Calculated properties

crystal & space group & method & energy of formation [eV per atom] \\
\hline
SbVC2 & P6_3mc & DFT (LDA) & 0.9 \\